DFT results

Q: What does HSE06//r2SCAN+rVV10 give for the reaction O(surface) + Br2(g) → 2 Br(surface) + 1/2 O2(g) on hexagonal La2O3(0001) surface, bare to begin with, after 3.3 O per nm² were each replaced by 2 Br (A = 1.20 nm² per surface cell) (remark: not checked against measurements; a rebuilt layer, which a real surface needn't reach)?
A: The mean reaction energy (from zero up to this coverage) is -1.52 eV.

Q: What does r2SCAN ΔSCF on HSE06 geometries give for an O atom (bonded to 2 Si at 1.73 to 1.77 Å and 1 Al at 1.81 Å; 3.3 Å from the defect's centre; 1.4 Å into the amorphous SiO2 from the interface) at an O vacancy with added H (charge +3; 0.6 Å into the amorphous Al2O3 from the interface) in a stack of amorphous Al2O3 on amorphous SiO2 (remark: atoms' shifts narrowly missed their lab check; one small model of the interface; includes a wider rearrangement of the stack; atoms move off their sites; the passivant doesn't stay bonded at the defect; includes this model's interface dipole)?
A: The core-level O 1s binding-energy shift (relative to the mean line inside the amorphous Al2O3 without the defect) is 4.11 eV.